Simulation summary

CsCd4As3 (P4/mmm) by HSE06 -> calculated energy gap 0.82 eV